Cl$_6$Na$_2$Pu [C2/m]
functional: DFT-PBEsol
average nearest-neighbor distance around Na (CN = 5): 2.815 Å